compound, system, method, remark, result
bare (0001) face of ruthenium, "reaction [C3H3N2]* + Ru(tmm)(CO)3 → [C3H3N2]Ru(tmm)(CO)2* + CO (Ru(tmm)(CO)3 = tricarbonyl(trimethylenemethane)ruthenium) at a full inhibitor layer of imidazole (bound by imidazole → C3H3N2* + ½ H2; 4.4 per nm²), less one molecule per cell,, 1.57 nm² cell", optB88-vdW//r²SCAN+rVV10, "not checked against measurements; from a constrained structure, not a true saddle; other bonds change too; the top may be a constrained point on the way into the layer", saddle-point energy relative to the isolated reactants 0.88 eV; reaction barrier from the adsorbed state 1.77 eV
"Si0.5Ge0.5(100) terminated with OH on the Si atom and H on the Ge atom of every dimer, on alternate sides of the row", "reaction O-H* + MoCl5 → O-MoCl4* + HCl, 1.22 nm² cell", r²SCAN+rVV10, one random arrangement of the alloy, length of the new Mo-O bond in the product 1.79 angstrom
bare Pt(111), "HfCl4 adsorbed on a full inhibitor layer of butylphosphonic acid (bound by BuPO3H2 → PC4H10O3* + ½ H2; 4.8 per nm²), 1.67 nm² cell", rev-vdW-DF2//r²SCAN+rVV10, not checked against measurements; includes a rearrangement of the surface, non-dissociative adsorption energy (negative if bound) -0.72 eV
amorphous HfO2 surface with an OH density of 6.7 nm⁻², "reaction C6H15OSi* + H2O → C6H16OSi + OH* at a full inhibitor layer of butyl(dimethylamino)dimethylsilane (bound by SiMe2(nBu)(NMe2) + H* → SiC6H15* + C2H7N; 2.5 per nm²), 1.19 nm² cell", r²SCAN+rVV10, crowded by its periodic images; one patch of a glass that a learned potential made, partial charge of the reacting Hf atom at the transition state from Bader analysis 2.74 e; partial charge of the reacting H atom at the transition state from Bader analysis 0.64 e
bare (110) face of tungsten, "reaction [C6H5O]* + Hf(NMe2)4 → NMe2* + [C6H5O]Hf(NMe2)3* (Hf(NMe2)4 = tetrakis(dimethylamido)hafnium) at a full inhibitor layer of phenol (bound by phenol → C6H5O* + ½ H2; 2.7 per nm²), 1.48 nm² cell, gas at 10 Pa", transition-state theory on rev-vdW-DF2//r²SCAN+rVV10, "not checked against measurements; an unconfirmed saddle; the product can fall back, so it assumes a further step that takes 1 s; with estimated vibrations", "log10(r_net / s⁻¹) per site at 150 °C, competing reactions neglected -16.8; log10(r_net / s⁻¹) per site at 250 °C, competing reactions neglected -17.4; log10(r_net / s⁻¹) per site at 350 °C, competing reactions neglected -17.7"
bare TiN(100), "reaction C12H28NSi* + H2 → SiMe2(nOct)(NMe2) + H* at a full inhibitor layer of (dimethylamino)dimethyl(octyl)silane (bound by SiMe2(nOct)(NMe2) → SiC12H28N* + ½ H2; 1.1 per nm²), 1.78 nm² cell, gas at 10 Pa", transition-state theory on r²SCAN+rVV10, this method missed its lab check on layers' densities and losses; crowded by its periodic images; the reference surface relaxed to a lower form, Arrhenius activation energy of the reaction from the adsorbed state at 250 °C 0.61 eV; log10 of the prefactor of the reaction from the adsorbed state in s⁻¹ at 250 °C 11.8; log10(k/s⁻¹) from the adsorbed state at 250 °C 5.9; base-10 logarithm of the reverse rate coefficient in s⁻¹ at 250 °C 2.7; log10 of the reaction probability per surface collision at 250 °C -11.5
bare (100) face of copper, "reaction HfCl4 → HfCl3* + Cl* at a full inhibitor layer of butanethiol (bound by BuSH → C4H9S* + ½ H2; 5.9 per nm²), 1.01 nm² cell, gas at 10 Pa", transition-state theory on rev-vdW-DF2//r²SCAN+rVV10, "not checked against measurements; an inhibitor lifts off the surface, over an unknown barrier; includes a rearrangement of the surface; the inhibitors move aside, over an unknown barrier; the product can fall back, so it assumes a further step that takes 1 s; with estimated vibrations", "log10(r_net / s⁻¹) per site at 150 °C, competing reactions neglected -26.8; log10(r_net / s⁻¹) per site at 250 °C, competing reactions neglected -24.0; log10(r_net / s⁻¹) per site at 350 °C, competing reactions neglected -22.1"
"bare TaN(100) (cubic, distorted)", "reaction Ru(dmbd)(CO)3 → C9H9O3Ru* + H* (by C-H scission, on the surface's metal atoms; Ru(dmbd)(CO)3 = tricarbonyl(2,3-dimethylbutadiene)ruthenium), 1.54 nm² cell, gas at 10 Pa", transition-state theory on rev-vdW-DF2//r²SCAN+rVV10, this method missed its lab check on sticking probabilities; a structure isn't fully relaxed; its electronic state is in doubt; other bonds change too; the ideal slab's distortion is peculiar to this cell; with estimated vibrations, base-10 logarithm of the reverse rate coefficient in s⁻¹ at 250 °C 4.6; log10 of the reaction probability per surface collision at 250 °C 0.0
a-SiO2:OH (4.1 per nm²) with O-Ru(cymene)(chd·H)* from the O-H* + Ru(cymene)(chd) step, "reaction Ru(cymene)(chd·H)* + H2 → RuH(cymene)(chd·H)* + H* (with that H on an atom that held the fragment), 1.45 nm² cell, gas at 10 Pa", transition-state theory on ωB97M-V//r²SCAN+rVV10, "not checked against measurements; a by-product's leaving isn't counted; a lower path may exist; a product has no bond to the surface, and might desorb; one patch of a glass that a learned potential made; other bonds change too; the precursor's own reaction is doubtful; the product can fall back, so it assumes a further step that takes 1 s; the slab has a lower form", "log10(r_net / s⁻¹) per site at 150 °C, competing reactions neglected -10.1; log10(r_net / s⁻¹) per site at 250 °C, competing reactions neglected -7.7; log10(r_net / s⁻¹) per site at 350 °C, competing reactions neglected -6.5; log10(r_net / s⁻¹) per site at 450 °C, competing reactions neglected -7.0"
"Cu2O(100) with a bridging OH density of 5.6 nm⁻², as a model of the native oxide on Cu", "bis(ethylcyclopentadienyl)ruthenium adsorbed on a full inhibitor layer of 3-hexyne (bound by hexyne + H* → C6H11*; 2.8 per nm²), 1.43 nm² cell", transition-state theory on r²SCAN+rVV10, not checked against measurements; with estimated vibrations, Arrhenius activation energy of molecular desorption at 250 °C 0.66 eV; log10(ν_des / s⁻¹) for desorption of the intact molecule at 250 °C 18.2; log10 k_des (k_des in s⁻¹) for desorption of the intact molecule at 150 °C 10.3; log10 k_des (k_des in s⁻¹) for desorption of the intact molecule at 250 °C 11.9; log10 k_des (k_des in s⁻¹) for desorption of the intact molecule at 350 °C 12.9
a-Si3N4 with 4.3 NH2/nm² and 4.3 NH/nm², "reaction C8H18O3P* + H2 → OctPO3H2 + H* at a full inhibitor layer of octylphosphonic acid (bound by OctPO3H2 + NH2* → PC8H18O3* + NH3; 4.3 per nm²), 1.16 nm² cell", r²SCAN+rVV10, one patch of a glass that a learned potential made; the slab has a lower form, partial charge of the reacting Si atom at the transition state from Bader analysis 3.20 e; partial charge of the reacting O atom at the transition state from Bader analysis -1.50 e
"disordered RuO2 layer on Ru(0001), with 3.8 OH per nm² (a model of ruthenium's native oxide)", "reaction O-H* + Ru(EtCp)2 → O-Ru(EtCp)* + EtCpH (Ru(EtCp)2 = bis(ethylcyclopentadienyl)ruthenium) at a full inhibitor layer of pyridine (bound by pyridine → pyridine*; 1.9 per nm²), 1.57 nm² cell", r²SCAN+rVV10, an unconfirmed saddle; one patch of a glass that a learned potential made; the reference layer relaxed to a lower form, partial charge of the reacting O atom at the transition state from Bader analysis -1.02 e; partial charge of the reacting H atom at the transition state from Bader analysis 0.40 e; partial charge of the reacting Ru atom at the transition state from Bader analysis 0.96 e; partial charge of the reacting C atom at the transition state from Bader analysis -0.16 e
amorphous Al2O3 with 7.2 OH per nm², "reaction O-[C3H9Si]* + MoO2(acac)2 → O-MoO(acac)2(O[C3H9Si])* (MoO2(acac)2 = bis(acetylacetonato)dioxomolybdenum) at a full inhibitor layer of (dimethylamino)trimethylsilane (bound by SiMe3(NMe2) + H* → SiC3H9* + C2H7N; 2.7 per nm²), 1.11 nm² cell", r²SCAN+rVV10, one patch of a glass that a learned potential made; the slab has a lower form, "d_short(Si-O) of the reacting pairs at the TS 1.73 angstrom; transition-state Si-O distance of the reacting pairs, longer of the two 2.04 angstrom; reacting Mo–O bond distance at the saddle point 2.38 angstrom"
bare (110) face of molybdenum, "reaction [C4H9S]* + Mo(CO)6 → [C4H9S]Mo(CO)5* + CO at a full inhibitor layer of butanethiol (bound by BuSH → C4H9S* + ½ H2; 5.9 per nm²), 1.54 nm² cell", optB88-vdW//r²SCAN+rVV10, "not checked against measurements; a structure isn't fully relaxed; from a constrained structure, not a true saddle", saddle-point energy relative to the isolated reactants 5.08 eV; reaction barrier from the adsorbed state 5.58 eV